We ran DFT (LDA) on In4C2Ge (space group R3m) and found that its volume is 19.6 Å3/atom.
When CsTlP2S6 (space group Imm2) (+2.4% biaxial strain in the (100) plane, other dimensions held) is calculated with DFT-PBEsol, the average distance from each atom to its closest neighbor is 2.297 Å, the shortest bond length from S to its first coordination sphere is 1.981 Å and the longest S bond length in the first coordination shell is 2.152 Å.
We ran DFT (LDA) on hafnium zirconium tin sulfide (HfZrSn2S8) (space group P3m1) (+1.6% biaxial strain in the (0001) plane, other dimensions held) and found that its direction-averaged hole mass m_h (harmonic mean) is 0.781 m₀, its strain-induced change in total energy is 5.164 meV per atom and its direction-averaged in-plane stress σ_ip (positive for tension) is 2.584 GPa.
We ran revTPSS on cadmium zinc sulfide (Cd5ZnS6) (space group P3m1) (+1% biaxial strain in the (0001) plane) and found that its calculated smallest direct gap is 1.423 eV.
When rubidium potassium platinum iodide (RbKPtI6) (space group F-43m) (-0.75% uniaxial strain along [111]) is calculated with DFT-PBEsol, the strain-induced change in total energy is 0.143 meV per atom and the applied uniaxial stress (σ > 0 for tension) is -0.151 GPa.
When Cd2SSe (space group I212121) (+1% biaxial strain in the (001) plane) is calculated with DFT-PBEsol, the calculated smallest direct gap is 0.646 eV.
When NbSn3S4Se4 (space group Pm) is calculated with PBE+D3(BJ), the electronic density of states near the Fermi level (within about 0.4 eV) is 0.323 states/eV per atom.
When Cs2SiF6 (space group Fm-3m) (at 10 GPa) is calculated with DFT-PBEsol, the wavenumber of the lowest-lying optical phonon at the Brillouin zone centre (negative if imaginary) is 103.0 cm^-1.